Computed values

## (001)-oriented Ba2WO2N2 surface (space group #12)
HSE06, with the vacuum from r2SCAN results
HSE06 electron affinity: 1.44 eV
ionization energy of the lowest-energy surface (HSE06): 5.11 eV

## Nd3WO6(BO3) (space group #173), (11-20) surface
HSE06, as a correction to r2SCAN results
remark: 4f levels left out
HSE06 electron affinity: 1.23 eV

## MgAl2O4 spinel (space group Fd-3m), (100) surface
HSE06, as a correction to r2SCAN results
HSE06 electron affinity: 0.26 eV
IP_HSE06: 7.47 eV

## (001)-oriented RbSc3Ta2W2O16 surface (space group #12)
HSE06, as a correction to r2SCAN results
HSE06 electron affinity: 3.03 eV
ionization energy of the lowest-energy surface (HSE06): 7.48 eV

## (010)-oriented thallium tetrathiophosphate surface (space group #62)
HSE06, as a correction to r2SCAN+rVV10 results
HSE06 electron affinity: 2.61 eV

## (110)-oriented Rb2MgO2 surface (space group #135)
HSE06, as a correction to r2SCAN results
remark: the crystal distorts in a learned potential
HSE06 electron affinity: 0.24 eV
ionization energy of the lowest-energy surface (HSE06): 2.85 eV

## (11-20)-oriented yttrium monoaluminate surface (space group #185)
HSE06, as a correction to r2SCAN results
HSE06 electron affinity: 1.15 eV
IP_HSE06: 6.84 eV

## (10-11)-oriented palmierite-type strontium orthovanadate surface
HSE06, as a correction to r2SCAN results
remark: about 1.9 eV more on a face of like energy; the crystal distorts in a learned potential
HSE06 electron affinity: 0.70 eV
IP_HSE06: 5.98 eV

## Gd2Hf2O7 (space group Fd-3m), (211) surface
HSE06, as a correction to r2SCAN results
remark: a learned potential puts a cut that couldn't be used 0.49 J/m² lower
HSE06 electron affinity: 1.62 eV
IP_HSE06: 6.63 eV

## (011)-oriented Sr2MoO5 surface (space group #1)
HSE06, as a correction to r2SCAN results
remark: a learned potential puts a cut that couldn't be used 0.11 J/m² lower
HSE06 electron affinity: 3.36 eV
IP_HSE06: 6.85 eV